Crystal, Space group, Case, Method, Result
MgZnSe2, P-4m2, "Mn dopant on a Mg site, chemically ordered alloy", r2SCAN+rVV10, manganese Bader net charge at a total defect charge of +1 1.17 e; manganese Bader net charge at a total defect charge of 0 1.13 e
WO3 (tungsten trioxide), P21/c, interstitial Mn atom, r2SCAN meta-GGA, manganese Bader net charge at a total defect charge of +4 2.00 e; manganese Bader net charge at a total defect charge of +3 1.83 e; manganese Bader net charge at a total defect charge of +2 1.57 e
orthorhombic lead zirconate, -, interstitial Mn atom, r2SCAN meta-GGA, manganese Bader net charge at a total defect charge of -4 0.93 e; manganese Bader net charge at a total defect charge of -5 0.45 e